Computed values

When the point defect Be(Si) in 4H-SiC (4H polytype, charge 0, spin 1, on the hexagonal site of Si, about Cs symmetry, nucleus: C with 1 Be at 1.85 Å and 3 Si at 1.86 to 1.88 Å, 3.14 Å from the atom with the most spin) is calculated with r²SCAN on HSE06 geometries (remark: in a test radical the isotropic part was over 25% off the all-electron value), the ¹³C Fermi contact term a is 20.3 MHz and the dipolar ¹³C hyperfine coupling constant T (A∥ = a_iso + 2T) is 8.03 MHz. We ran PBEsol on HSE06 geometries on an As(C)-C(i) pair in diamond (C) (charge 0, spin 1/2, about Cs symmetry, nucleus: C with 3 C at 1.33 to 1.45 Å and 1 As at 2.01 Å, part of the defect, 1.33 Å from the atom with the most spin) (remark: its atoms moved far from the named sites) and found that its ¹³C Fermi contact term a is -19.1 MHz, its dipolar ¹³C hyperfine coupling constant T (A∥ = a_iso + 2T) is -2.32 MHz and its ∫(ρ↑ − ρ↓) dV over the atom's Voronoi cell is 0.009 electrons. When a C(Al)-Ga(Al) pair in α-Al2O3 (space group R-3c) (charge +2, spin 1/2, about C1 symmetry, nucleus: C with 3 O at 1.28 to 1.30 Å, part of the defect, 2.87 Å from the atom with the most spin) is calculated with HSE06, the ¹³C Fermi contact term a is -0.08 MHz, the dipolar ¹³C hyperfine coupling constant T (A∥ = a_iso + 2T) is 0.79 MHz and the ∫(ρ↑ − ρ↓) dV over the atom's Voronoi cell is 0.000 electrons.